DFT results

* gaseous TaI3, name: tantalum triiodide: ωB97X-D3(BJ) (remark: a ground state's spin is unsure) shortest Ta-I distance (center to ligand) 2.587 Å, longest Ta-I distance (center to ligand) 2.606 Å, smallest I-Ta-I angle 112 degrees, largest I-Ta-I angle 124 degrees